{"formula": "Mg2RuIn", "sg": "No. 194", "case": "(0001) surface plane, slab thickness = 12.5 Å", "xc": "hybrid DFT (HSE06)", "work function [eV]": 3.27}
{"formula": "FeTaTe3", "sg": "No. 11", "case": "isolated sheet, 1-layer", "xc": "DFT (LDA)", "magnetic moment [μB/atom]": 0.35}
{"formula": "ZnCd3Hg2O6", "sg": "No. 8", "xc": "DFT-PBEsol", "highest zone-centre vibration of the computed cell [cm⁻¹]": 647.8}
{"formula": "Pb4SeTe3", "sg": "No. 2", "xc": "DFT (r2SCAN)", "lattice constant a [Å]": 4.559, "lattice constant b [Å]": 7.886, "lattice constant c [Å]": 7.892}
{"formula": "PdNi2B", "sg": "No. 63", "case": "Ga_B, sublattice concentration 1/6", "xc": "DFT (r2SCAN)", "substitution energy [eV]": 0.65}
{"formula": "Ti9NbZn2", "sg": "No. 123", "case": "Mg_Ti (site 2 of 4), sublattice concentration 1/18", "xc": "hybrid DFT (HSE06)", "density of states within about 0.4 eV of the Fermi level [states/eV per atom]": 0.831}
{"formula": "KV2Br2Cl4", "sg": "No. 5", "xc": "DFT-PBEsol", "volume [Å³/atom]": 26.9}
{"formula": "ZrRuIn", "sg": "Cmcm", "case": "(001) surface, 11.0 Å film", "xc": "DFT (r2SCAN)", "work function [eV]": 3.95}
{"formula": "Mg3Cd3Se2Te4", "sg": "No. 156", "case": "Zn_Mg (site 2 of 3), sublattice concentration 1/9", "xc": "DFT (r2SCAN)", "substitution energy [eV]": 1.08}
{"formula": "Ga2Te5", "sg": "I4/m", "case": "Rh substituting for Ga, 1 in 8", "xc": "DFT (r2SCAN)", "lattice constant a [Å]": 8.051, "lattice constant c [Å]": 6.990, "mean distance from the doped site to its 4 nearest neighbours [Å]": 2.586, "change in volume per atom [%]": -1.138}
{"formula": "rock-salt GaP", "xc": "DFT (r2SCAN)", "lattice constant a [Å]": 5.118}
{"formula": "Sr2Pd2Ag", "sg": "P4/mbm", "case": "(100) surface, 7.4 Å film", "xc": "WC", "remark": "doubtful: it includes the strain energy of another functional's geometry", "surface energy [J/m2]": 0.95}
{"formula": "PtAgF6", "sg": "No. 148", "xc": "DFT (r2SCAN)", "density of states within about 0.4 eV of the Fermi level [states/eV per atom]": 0.697}
{"formula": "spinel CdAl2O4", "xc": "PBEsol+D3", "calculated band gap [eV]": 2.75}
{"formula": "FeCo2Ga", "sg": "Fm-3m", "case": "Ag substituting for Ga, 1 in 8", "xc": "DFT (r2SCAN)", "density of states within about 0.4 eV of the Fermi level [states/eV per atom]": 0.465, "spin polarisation near the Fermi level [%]": -27.85, "net spin moment of the cell [μB]": 43.8, "largest spin moment on one atom [μB]": 2.999}
{"formula": "Ti6RuFe", "sg": "No. 139", "case": "(100) surface plane, slab thickness = 6.3 Å", "xc": "hybrid DFT (HSE06)", "remark": "doubtful: it includes the strain energy of another functional's geometry", "surface energy [J/m2]": 2.22}